Calculated properties

added Ag atom in a-SiCN:H (H content 21 at.%), charge state q = +1, arithmetic mean over cells / RPA on r2SCAN's orbitals (remark: not checked against measurements; the glass is a bond-switching model; the guest binds to a flaw of the glass in some cells; from 1 of 2 cells) / change from r2SCAN in the barrier to migrate 10 Å from its lowest site 0.13 eV